DFT results

We ran harmonic transition-state theory on RPBE//rev-vdW-DF2 on the reaction Ir(cyclo[C(CHCH3)CHCHCHCH])* → Ir* + cyclo[C(CHCH3)CHCHCHCH]* on Ir(111) and found that its 200 °C forward rate constant, log10(k/s⁻¹) is -5.0, its 300 °C forward rate constant, log10(k/s⁻¹) is -2.0, its 400 °C forward rate constant, log10(k/s⁻¹) is 0.2 and its log10 of the reverse rate constant in s⁻¹ at 300 °C, per site at unit coverages is 3.0.
We ran DFT-LDA on wurtzite GaN with Y on 8.33% of the cation sites ((0001) film at +3% biaxial strain, one quasi-random Ga44Y4N48 cell, single domain) (remark: not checked against measurements) and found that its stiffness coefficient C11 is 281 GPa, its stiffness coefficient C12 is 100 GPa, its stiffness coefficient C13 is 96 GPa, its stiffness coefficient C33 is 290 GPa and its stiffness coefficient C44 is 92 GPa.